DFT results

Q: What does HSE06+D3 give for chalcopyrite MgSiP2 (I-42d)?
A: The formation energy is -0.5 eV per atom.